Simulation summary

According to r²SCAN, a rhombohedral Zr₂Nb₄Mn₇(101̄1) slab in R3̄m has a workfunction of 4.0 eV.
According to r²SCAN+rVV10, a hexagonal RbBC₇(0001) slab in P6̄m2 has a workfunction of 1.5 eV.
At the r²SCAN level, an orthorhombic W₂MnB₂(111) slab in Cmmm shows a workfunction of 4.8 eV.
According to r²SCAN, a tetragonal FeRhAl₂(301) slab in I4/mmm has a workfunction of 4.5 eV.
According to r²SCAN, the (110) surface of Fe9Si in P4/mmm has a workfunction of 4.8 eV.
According to r²SCAN+rVV10, a monoclinic RhVTe₂(100) slab in P2₁/m has a workfunction of 4.9 eV.
At the r²SCAN+rVV10 level, a tetragonal Cr₃Mn₂(118) slab in I4/mmm shows a workfunction of 3.9 eV.
According to r²SCAN, a hexagonal Ca₂VMoN₄(101̄2) slab in P6₃/mmc has a workfunction of 3.1 eV.
According to r²SCAN, the (100) surface of NaMn4N4 in I4/m has a workfunction of 4.5 eV.
At the r²SCAN level, an orthorhombic Sm₆Fe₂Ga(110) slab in Immm shows a workfunction of 3.2 eV.
At the r²SCAN level, a monoclinic Fe₂Al₉(111) slab in P2₁/c shows a workfunction of 4.1 eV.
According to r²SCAN, the (112) surface of Pt2MnGa in I4/mmm has a workfunction of 4.8 eV.